Computed values

Al<sub>2</sub>CrN<sub>3</sub> (C2/m) by PET-OMat-S (machine-learned potential) => ΔE<sub>f</sub> -0.99 eV atom⁻¹
AsFe<sub>4</sub>P<sub>3</sub>Ra<sub>2</sub> (Amm2) by PET-MAD-S 1.6 (machine-learned potential) (remark: without LO-TO splitting) => top zone-centre optical mode 417 cm^-1